Calculated properties

Ga2InN3 in P-3m1, No. 164, (10-10) slab, thickness t = 10.7 Å
functional: revPBE
remark: doubtful: it includes the strain energy of another functional's geometry
surface energy: 1.63 J/m2

Bi2InSbS2Te4 in Pm, No. 6, 2D form, 2-layer slab
functional: vdW-DF-cx
remark: doubtful
ionization energy: 5.05 eV

Hf3S5Se in P3m1, No. 156, neutral vacant S site (site 2 of 5), 36-atom supercell
functional: PBE+D3(BJ)
remark: doubtful: the moment doesn't fit the electron count, so bands are partly filled on this k-mesh
net spin moment of the cell: 1.708 μB
largest spin moment on one atom: 0.237 μB

PtNi2Al3 in Cmmm, No. 65, Al-site Ga (14-fold site), dopant: Ga, 8.33%
functional: rev-vdW-DF2
density of states within about 0.4 eV of the Fermi level: 0.393 states/eV per atom

Cr3FeO6 in R3, No. 146, neutral Li interstitial, 40-atom supercell
functional: PBEsol
net spin moment of the cell: 7 μB
largest spin moment on one atom: 3.444 μB

Fe2Co21B6 in Fm-3m, No. 225, neutral vacant B site, 29-atom supercell
functional: PW91
density of states within about 0.4 eV of the Fermi level: 1.111 states/eV per atom
spin polarisation near the Fermi level: -54.32 %
net spin moment of the cell: 31.46 μB
largest spin moment on one atom: 2.746 μB

LiAg3Pd2H4 in Amm2, No. 38, (010) slab, thickness t = 6.9 Å
functional: PBEsol
work function: 4.47 eV

Sr2HfGeO6 in Fm-3m, No. 225
functional: PBEsol
mean electronic relative permittivity: 4.331
long-wavelength refractive index (mean over directions): 2.081
birefringence (extraordinary less ordinary index): 0.000